Calculated properties

Compound & Case & Theory & Remark & QCC C_Q for Zn-67 [MHz] \\
\hline
amorphous InGaZnO$_4$ (a-InGaZnO$_4$) & Zn atom (bonded to 4 O; 3.32 Å from the defect) at an O vacancy holding one H (charge +1; as H on metal; the missing O was bonded to 1 In and 3 Zn; nearest metals Zn at 1.9 Å, Zn at 2.0 Å, In at 2.0 Å, Zn at 2.8 Å and Zn at 3.3 Å) & LAK on r2SCAN geometries & such values missed their lab check; a learned potential made the glass; includes a lasting rearrangement of the glass & 29.8 \\